DFT results

formula & case & functional & remark & result \\
\hline
amorphous Si3N4 with 4.3 NH2 and 4.3 NH per nm² & reaction [C3H6Cl2Si]H* + RuO4 → [C3H6Cl2Si]ORuO2(OH)* at a full inhibitor layer of trichloro(propyl)silane (bound by Si(nPr)Cl3 + H* → SiC3H7Cl2* + HCl; 2.6 per nm²), less one molecule per cell,, 1.16 nm² cell, gas at 10 Pa & transition-state theory on rev-vdW-DF2//r2SCAN+rVV10 & not checked against measurements; from a constrained structure, not a true saddle; its edge-sharing tetrahedra may be unusually reactive; one patch of a glass that a learned potential made; the slab has a lower form; with estimated vibrations & Arrhenius activation energy of the reaction from the adsorbed state at 250 °C 1.00 eV; log10(k/s⁻¹) from the adsorbed state at 250 °C 1.7; log10 of the reverse rate constant in s⁻¹ at 250 °C 0.1; log₁₀ of the forward reaction rate per surface site (s⁻¹) at 250 °C, back reaction ignored -6.6 \\
SiCH3* + H* → CH4* + Si* on the Si-terminated IrSi(011) surface (b < a < c) & - & harmonic transition-state theory on r2SCAN+rVV10//rev-vdW-DF2 & the same calculation in rev-vdW-DF2 missed its lab check on barriers & common logarithm of the rate constant of the forward reaction in s⁻¹ per site, at 200 °C and unit coverages -8.7; common logarithm of the rate constant of the forward reaction in s⁻¹ per site, at 300 °C and unit coverages -5.0; common logarithm of the rate constant of the forward reaction in s⁻¹ per site, at 400 °C and unit coverages -2.4; log10 of the reverse rate constant in s⁻¹ at 300 °C, per site at unit coverages -1.6 \\
amorphous InGaZnO4 of low density (4.75 g/cm³) & Zn atom (bonded to 4 O at 1.94 to 2.04 Å), defect-free, quenched sample 7 & LAK on r2SCAN geometries & such values missed their lab check; a learned potential made the glass & ⁶⁷Zn quadrupolar coupling constant C_Q 16.2 MHz \\
reaction HF + Ge(OH)2(OGeH3)2 → GeH3(OH) + GeF(OH)2(OGeH3) in aqueous solution & undissociated solutes at 1 mol L⁻¹ in pure water, no explicit solvent molecules & ωB97M-V/SMD//B3LYP-D4 & checked against only a few measurements; the continuum hydrates HF too weakly & change in Gibbs energy on reaction at 25 °C -23.9 kJ mol⁻¹; reaction electronic energy -15.8 kJ mol⁻¹ \\
Ru(acac)3-based thermal ALD of ruthenium on ruthenium (0001) with N2O as the reactant gas & doses: 10 Pa for 2 s then 100 Pa for 10 s, with 5 s purges, acac: acetylacetonate & a mean-field microkinetic model on rev-vdW-DF2 (worse than guessing on published processes) & this model missed its lab check; the model has no sink for the precursor's carbon, so any that stays limits growth; no growth of Ru, with solid C favoured; that may be false, as this functional puts deposition too far uphill; not yet steady & net growth per cycle (GPC) of Ru at 100 °C 0.0051 atoms/nm² \\
SiN* dissociation to N* and Si* on the Mo(110) surface & - & optB88-vdW//rev-vdW-DF2 & the same calculation in rev-vdW-DF2 missed its lab check & intrinsic activation energy of the surface step, from the adsorbed reactant 0.31 eV \\
amorphous 3:1:2 indium-gallium-zinc oxide & In atom (bonded to 6 O; 3.95 Å from the defect) at interstitial H (charge -1; as a hydroxyl; nearest metals In at 2.3 Å, In at 2.4 Å, In at 2.4 Å, In at 2.8 Å and In at 2.9 Å) & DFT (r2SCAN) & such values missed their lab check, which had only other elements; a learned potential made the glass; it may ionize in a larger cell; metals trap two of the electrons, and in HSE06 such forms are almost never as stable as charge +1 & ¹¹⁵In quadrupolar coupling constant C_Q -231 MHz; quadrupolar asymmetry parameter ηQ 0.34 \\
gaseous Ag(Me-amd) & Me-amd: N,N'-dimethylacetamidinato & ωB97M-V//PBE0-D3(BJ) & - & multiplicity of the most stable spin state 1 \\
substrate-free HfO2 film 8 cation layers thick, cut parallel to the (110) plane of the tetragonal P42/nmc crystal & orientation given for a 3.6 × 3.6 × 5.2 Å bulk cell, each surface carrying 2 adsorbed H2O per 26 Å² & PBEsol on r2SCAN+rVV10 geometries & not checked against measurements; it may have no barrier to the lower form; sensitive to the arrangement of H; only metastable & absolute electrostatic potential energy difference between the vacuum regions on either side of the slab 0.00 eV \\
hydroxylated α-cristobalite SiO2(101) with 4.9 single silanols per nm² & etch step (*NH)2(*O)SiF + HF(g) + H2O(g) → (*NH)(*O)SiF2···*NH2 + H2O(g) (HF adding across the Si-N back bond, with H2O as the proton's relay; NH in place of two of the site's O neighbours), surface unit cell of 1.63 nm² & r2SCAN+rVV10 & not checked against measurements; a better way to the gas may need less & product desorption energy 0.60 eV \\
gaseous SnCl⁻ & triplet, anion of: tin monochloride & ωB97X-D3(BJ) & - & Sn-Cl internuclear distance 2.513 Å \\
clean Si(001)-2×1 & band of the wag of SiH2 bonded to Si (mixed with the wag of H bonded to two Si; one mode per cell) at the reacting site after the step Si2H6(g) → Si2H5* + H* (at the two atoms of one dimer (bare Si and bare Si)), 2.4 nm² cell & r2SCAN+rVV10 & not checked against measurements; this method's intensities are noisy on Si and Ge, and weak ones by twofold or more; the product may have lower forms & infrared intensity per cell for polarization perpendicular to the surface 22 km/mol \\